Calculated properties

| formula | symmetry | case | theory | result |
|---|---|---|---|---|
| tungsten hexaazide | P-3 | neutral tungsten-site vacancy (V_W), tungsten chemical potential at its upper limit | r2SCAN+rVV10 | formation energy 1.52 eV |
| tantalum nitride | P-62m | (10-11)-oriented surface | RPBE | DFT-RPBE adsorption energy E_ads of H -0.80 eV; DFT-RPBE adsorption energy E_ads of N -1.18 eV; RPBE adsorption energy difference E_ads(H) − E_ads(N) 0.38 eV |